PBE predicts that an Au atom occupying a Ba lattice site in cubic perovskite barium metastannate (25% Au) has a total magnetization of the cell of 1 μ_B and a largest single-site spin moment (m_max) of 0.448 μ_B.

PBE predicts that a neutral Ta vacancy defect (site 1 of 3) in trigonal Ta3Ti3C4Si2 (P3m1) (48-atom cell) has a density of states within about 0.4 eV of the Fermi energy of 0.334 states/eV per atom.

rVV10 gives a (010)-oriented monoclinic SnGeSi surface (Cm) (8.3 Å film, hydrogen-capped) an ionization energy of 4.74 eV.

PBE predicts that a freestanding sheet of As4SO2Se3 has a heat of formation of -0.30 eV atom⁻¹.

PBE gives rhombohedral distrontium nitride (R-3m) (remark: doubtful: it includes the strain energy of another functional's geometry) a heat of formation of -0.55 eV atom⁻¹.

PW91+U predicts that a freestanding sheet of orthorhombic chromium thiobromide (Pmmn) (2 layers) has a largest single-site spin moment (m_max) of 2.989 μ_B.

WC predicts that a (11-20)-oriented hexagonal barium monosulfide surface (P63/mmc) (6.6 Å film) (remark: doubtful: it includes the strain energy of another functional's geometry) has a surface energy σ of 0.75 J m-2.

PBE gives the (110) surface of MnCuInAl (P4mm) (8.4 Å film) a density of states within about 0.2 eV of the Fermi energy of 0.519 states/eV per atom and a largest single-site spin moment (m_max) of 3.367 μ_B.

r2SCAN predicts that a neutral interstitial Li atom in tetragonal Ti5SiN8 (I-4) (28-atom cell, from the pure elements) has a formation enthalpy of -0.02 eV.

PET-OMat-S (machine-learned potential) predicts that a (010)-oriented monoclinic Ge2Sc2SeTe4 surface (Cm) (11.5 Å film) has a surface energy σ of 0.10 J m-2.

BLYP gives a (101)-oriented tetragonal NiRu surface (P4/mmm) (10.6 Å film) an E_vac − E_F of 4.49 eV.

PBE+D3 gives the (11-20) surface of GaAlSb2 (R3m) (4.3 Å film) (remark: doubtful: it includes the strain energy of another functional's geometry) a surface energy σ of 0.56 J m-2.

PBE gives a (010)-oriented orthorhombic AlTi2Si3 surface (Amm2) (5.4 Å film) (remark: doubtful: it includes the strain energy of another functional's geometry) a surface energy σ of 2.16 J m-2.

PBEsol predicts that a freestanding sheet of trigonal vanadium(IV) sulfide (P-3m1) (1 layer) has an E_vac − E_F of 5.50 eV.

PBE+D3 predicts that a S atom occupying a P lattice site (next to 3 Al and 1 P) in rhombohedral ordered Ga0.5Al0.5P (R3m) (1 in 14) (remark: doubtful: it includes the strain energy of another functional's geometry) has a substitutional energy of 0.10 eV.

PET-MAD-S 1.6 (machine-learned potential) gives PdPtGeSi (Pmn21) a V/N of 15.6 Å3/atom.

PBE predicts that the (001) surface of baddeleyite-type NbNO (P21/c) (10.3 Å film) has a surface energy σ of 1.28 J m-2.

r²SCAN+SOC gives tetragonal CdTh2 (I4/mcm) a density of states within about 0.4 eV of the Fermi energy of 1.037 states/eV per atom.

PBE+D3(BJ) gives a freestanding sheet of rhombohedral dibismuth tritelluride (R-3m) (3 layers) an ionization energy of 4.93 eV. In the lab, Bi2Te3 (R-3m) shows an ionisation energy of 5.3 eV (photoemission threshold).

PBE gives a (100)-oriented tetragonal CuLaSb2 surface (P4/nmm) (6.6 Å film) (remark: doubtful) a density of states within about 0.2 eV of the Fermi energy of 0.533 states/eV per atom.

PBEsol gives an In atom occupying a Ca lattice site in anhydrite (anhydrous calcium sulfate) (Cmcm) (1 in 8) a substitutional energy of 6.18 eV.

PBE+D3 predicts that a (111)-oriented cubic dicopper oxide surface (Pn-3m) (7.3 Å film) has a calculated smallest direct gap of 0.601 eV. In the lab, bulk Cu2O (Pn-3m) shows a band gap of 2.0 eV (0 K).

LDA predicts that a neutral interstitial O atom in hexagonal quicksilver (P6/mmm) (27-atom cell) has a density of states within about 0.4 eV of the Fermi energy of 0.285 states/eV per atom.

PBE gives a (10-10)-oriented rhombohedral CuTa surface (R-3m) (5.7 Å film) an average nearest-neighbor distance of 2.677 Å, a slab thickness between the outermost nuclei of 4.534 Å and a minimum nearest-neighbour distance of 2.584 Å.